Calculated properties

Crystal	Symmetry	Case	Functional	Remark	Result
Mg2Tl	P-62m	(10-10) surface, 14.1 Å film	LDA	doubtful	density of states within about 0.2 eV of the Fermi level 0.349 states/eV per atom
PtZrSe2Te2	Cm, No. 8	-	r2SCAN-L	-	density of states within about 0.2 eV of the Fermi level 0.181 states/eV per atom
Co2Pt2Ni7	C2/m	-	r2SCAN	-	density of states within about 0.4 eV of the Fermi level 1.032 states/eV per atom; spin polarisation near the Fermi level -70.70 %; largest spin moment on one atom 2.032 μB
GaRbP(010)	C2/m, No. 12	9.9 Å thick film	r2SCAN	-	electron affinity 1.72 eV
SnPdAu2(100)	I-4m2, No. 119	4.1 Å thick film	r2SCAN	doubtful	density of states within about 0.2 eV of the Fermi level 0.339 states/eV per atom
InTi4MgC2	P-6m2, No. 187	neutral Ti on the In site (Ti_In), supercell size: 32 atoms	BLYP	-	density of states within about 0.4 eV of the Fermi level 0.761 states/eV per atom
CrScNa2O4	P2/m, No. 10	neutral missing O atom (v_O) (3-fold site), 32-atom supercell, referenced to the pure elements	r2SCAN	-	defect formation energy 6.08 eV
NbTa2CN2	Cm, No. 8	Hf replacing Ta (Hf_Ta) (site 2 of 4), substitution level 1/12	HSE06	-	substitution energy 0.40 eV
Fe6BGe2	P-62m, No. 189	-	PBEsol+SOC	-	density of states within about 0.4 eV of the Fermi level 0.682 states/eV per atom; largest spin moment on one atom 2.251 μB; largest orbital moment on one atom, in size 0.055 μB
Co6Mn5Si(001)	Immm, No. 71	17.8 Å thick film	PBEsol	-	mean distance to the nearest neighbour 2.389 Å; distance between the film's outermost nuclei 15.96 Å; shortest distance between two atoms 2.310 Å
GaIn2P2As	Cm, No. 8	neutral In on the Ga site (In_Ga) (next to 3 As and 1 P), supercell size: 36 atoms	r2SCAN	-	mean outward shift of the defect site's first shell of neighbours 0.142 Å; largest shift of a host atom 0.150 Å
ordered HfGa0.5Al1.5	R-3m, No. 166	Mn replacing Hf (Mn_Hf), substitution level 1/8	r2SCAN	-	lattice constant a 5.236 Å; lattice constant c 12.69 Å; mean distance from the doped site to its 16 nearest neighbours 3.090 Å; change in volume per atom -0.868 %